Computed values

With r2SCAN+U, we obtain for F5O7V6 (P1, No. 1) a formation energy relative to the convex hull of 28 meV per atom and a density of 4.39 g cm⁻³.